Calculated properties

crystal	space group	case	functional	remark	volume [Å³/atom]
MnFe2In	Fm-3m	-	PBEsol	not the ground state	13.2
Mn1 Ni5	Cmmm, orthorhombic	-	HSE06	-	11.5
Zr3TaN	Pm-3m	-	PBEsol	-	17.6
2H-SnS2	P-3m1	at 3 GPa	LDA	-	20.2
Cu2 S3 Te1 V1	Cm, monoclinic	-	r2SCAN+D3(BJ)	-	21.8
Ca1 Ga1 La1 Pd1	F-43m, cubic	-	r²SCAN	-	24.5
ordered NbW0.5Mo4.5	Immm, orthorhombic	-	PBEsol	-	15.7
D0c Pt3Al	-	-	EAM (force field)	doubtful	15.0